First-principles data

RPBE on r²SCAN geometries predicts that vacancy-mediated migration of Mg in RuTi [Pm-3m] (Ru-substitutional, in a pair with V_Ru, rich limits at Δμ_i = 0 or zero vacancy formation energy, whichever is reached first, without other compounds) (remark: the same calculation in r2SCAN missed its lab check; an upper bound; diffusion in real samples may be far faster) has a diffusion activation energy at the equilibrium vacancy concentration under Ru-rich conditions of 6.37 eV and a diffusion activation energy at the equilibrium vacancy concentration under Ti-rich conditions of 4.89 eV.
DFT (r2SCAN) gives phosphorus at the [1-10] tilt Σ11 (113) symmetric coincidence-site-lattice grain boundary in FCC Ag (area per solute atom of 0.70 nm²) (remark: only its sign was checked against measurements) a Rice-Wang embrittlement energy per solute atom, signed negative for embrittlers and positive for cohesion enhancers, solute at its lowest-energy site on either fracture surface of -0.71 eV and a solute-induced change in work of separation, with the solute at its most stable site on either fracture surface of -0.16 J/m^2.
B3LYP-D4/C-PCM gives the third transition state in the aqueous cleavage of the Si-Ge bond of Si(GeH3)2(OH)-GeH3 (a cluster model of SiGe) by OH⁻ with N(CH3)4⁺ (3 further explicit waters, etchant at 1 mol/L, its parts already together, associative path; at this point: H transfer) a length of the Si–Ge bond to the leaving group of 4.190 Å and an imaginary frequency magnitude of 1417 cm^-1.
r²SCAN + one-dimensional multiphonon theory with HSE06 coupling predicts that C on Al's site in α-Al2O3 [R-3c] (net spin 0 μB at charge -1 and 1 μB at charge -2, in a metastable form at charge -1) (remark: it has rearranged away from the named sites; one charge is never the lowest (negative U); one vibration describes it poorly; other routes probably dominate; such values missed their lab check badly, and real capture can be far faster) has a hole capture cross section by direct multiphonon emission at 300 K for the defect in charge state -2 of 5.1e-23 cm².
HSE06 on r²SCAN geometries predicts that a Ga atom (bonded to 4 O; 2.44 Å from the defect) at an O vacancy with one H 2.1 Å away (charge +1; as H on metal; the missing O was bonded to 3 Ga; the metals nearest to the vacant site are Ga at 1.9 Å, Ga at 2.2 Å, Ga at 2.4 Å, Zn at 2.6 Å and Zn at 2.7 Å) in a-GaZnO (Ga:Zn = 1:2) (remark: such values missed their lab check; a learned potential made the glass; the sign means little, as η is near 1) has a C_Q(⁷¹Ga) of 28.5 MHz.
hybrid DFT (HSE06) gives C on Ge's site next to a vacancy of Ge in diamond-cubic Ge [Fd-3m] (at the measured lattice, charge -3, spin 1/2, about Cs symmetry, nucleus: Ge with 1 C at 1.99 Å and 3 Ge at 2.49 to 2.51 Å, 1.99 Å from the atom with the most spin, mean of 3 alike) (remark: the isotropic part lacks core polarization) an isotropic component of the germanium-73 hyperfine tensor of 12.2 MHz and a ⁷³Ge axial hyperfine parameter b (defined by A∥ = a + 2b) of -0.53 MHz.
DFT (r2SCAN) predicts that an O vacancy with added 2 H near the interface of amorphous La2O3 on amorphous SiO2 (1.8 Å into the amorphous La2O3 from interface 1) (remark: one site in one model; the passivant doesn't stay bonded at the defect; the defect moves or rebonds away from this site; its depth differs with its charge; this method missed its lab check) has an O–H bond length in charge state +4 of 0.970 Å, an oxygen–hydrogen harmonic stretching wavenumber, charge state +4 of 3684 cm^-1, an anharmonic O-H stretch LVM frequency, charge state +4 of 3503 cm^-1, a harmonic O–D stretching frequency, charge state +4 of 2682 cm^-1 and an anharmonic O-D stretching frequency, charge state +4 of 2586 cm^-1.
RPBE//rev-vdW-DF2 predicts that the reaction Si2Cl6* → 2 SiCl3* on Si-terminated tetragonal MoSi2(112) precovered with 3.2 PF3 per nm² (1.24 nm² cell) (remark: an adsorbed state may be short-lived; a lower path may have been missed; only an estimate, as no saddle converged; the reactant is unbound in this method, so this means little) has a forward barrier E_a,fwd, referenced to the adsorbed reactant of 1.41 eV.
DFT (r2SCAN) predicts that an O atom (bonded to 2 Ga and 1 Zn; 2.88 Å from the defect) at interstitial H (charge -1; as a hydroxyl; nearest metals Ga at 2.3 Å, Zn at 2.5 Å, Zn at 3.0 Å, In at 3.2 Å and Zn at 3.4 Å) in amorphous multicomponent oxide with In, Ga and Zn cations in a mole ratio of 1:3:2 (remark: such values missed their lab check; a learned potential made the glass; metals trap two of the electrons, and in HSE06 such forms are almost never as stable as charge +1) has a ¹⁷O quadrupole coupling C_Q (eQV_zz/h) of 4.96 MHz and an EFG asymmetry parameter η of 0.15.
PBEsol (partly with r²SCAN force constants) + T-matrix and Boltzmann transport gives substitutional Ni on the Al site in AlAs (charge state 0, 3 unpaired spins, defect concentration 1e20 cm⁻³) (remark: the same calculation in r2SCAN missed its lab check; leaves out scattering by the defect's spin or reorientation) a lattice thermal conductivity κ_L at 300 K in the mass-only approximation for defect scattering of 57.3 W m-1 K-1 and a lattice thermal conductivity at 300 K with defect scattering from force-constant changes only of 54.3 W m-1 K-1.
LAK on r²SCAN geometries gives an O atom (bonded to 1 In, 1 Ga and 2 Zn; 2.90 Å from the defect) at an O vacancy holding one H (charge -1; as H on metal; the missing O was bonded to 1 In and 2 Zn; nearest metals Zn at 1.8 Å, Zn at 2.0 Å, In at 2.1 Å, In at 3.3 Å and Ga at 3.4 Å) in amorphous In-Ga-Zn oxide (In:Ga:Zn = 3:1:2) (remark: such values missed their lab check; a learned potential made the glass; it may ionize in a larger cell; metals trap two of the electrons, and in HSE06 such forms are almost never as stable as charge +1) a ¹⁷O quadrupole coupling C_Q (eQV_zz/h) of -2.00 MHz.
harmonic transition-state theory on rev-vdW-DF2 predicts that the surface reaction H2O2(ads) → OOH(ads) + H(ads) on Mo(110) precovered with 2.3 ethylcyclopentadienyl groups per nm² (cell cross-section 1.75 nm^2) (remark: this method missed its lab check on clean surfaces' barriers; an adsorbed state may be short-lived; only an estimate, as no saddle converged; may be too fast, as any rise to the separated fragments isn't counted) has a log10 of the forward rate coefficient in s⁻¹ at 200 °C of 13.0, a log10 of the forward rate coefficient in s⁻¹ at 300 °C of 13.1 and a log10 of the forward rate coefficient in s⁻¹ at 400 °C of 13.1.
rev-vdW-DF2 gives the band of the symmetric N-H stretch of weakly hydrogen-bonded NH2 bonded to Ga and Hf (one mode per cell) at the reacting site after the step N-H* + HfCl4 → N-HfCl3* + HCl on GaN(10-10), with one NH2 on each top Ga and one H on each top N (1.0 nm² cell) (remark: the product may have lower forms) a harmonic vibrational wavenumber ν̃ of 3296 cm^-1.
harmonic transition-state theory on rev-vdW-DF2 predicts that the reaction MoCp2* + H* → Mo(Cp)* + CpH* on Si-terminated Mo3Si(110) (remark: this method missed its lab check on barriers; an adsorbate's ring lies on the surface, and has nearly left its metal; the saddle is only one stage's, and another may be higher; DFT didn't follow the whole path) has a log10 of the forward reaction rate per site in s⁻¹ at unit coverages and 200 °C of 5.9, a log10 of the forward reaction rate per site in s⁻¹ at unit coverages and 300 °C of 7.3 and a log10 of the forward reaction rate per site in s⁻¹ at unit coverages and 400 °C of 8.3.
RPBE//r²SCAN+rVV10 predicts that the reaction BaH2* → Ba vacancy + BaH2(g) at a top Ba atom (originally bonded to 7 F) on BaF2(111) surface (1.48 nm^2 surface supercell) (remark: not checked against measurements) has an energy cost of releasing the etch product from the surface into the gas phase of 4.32 eV.
r²SCAN+rVV10 predicts that a shorted capacitor of polar (Pca21) Hf0.5Zr0.5O2 (001) between Mo(110) electrodes (8 cation planes thick, ordered alloy, bcc Mo strained to fit the film, single domain, polarization counted from cubic fluorite, with Sn in place of all the outermost cations at its top interface, polarized away from the top interface, at the interface that the polarization points toward) (remark: not checked against measurements; an interface reacted; the film reconstructed here) has a number of contacts from film Zr to electrode Mo, normalized by interface area of 13.9 per nm², a shortest contact distance between film Zr and electrode Mo atoms of 2.81 Å and an average length of interfacial contacts between Zr atoms of the film and Mo atoms of the electrode of 3.21 Å.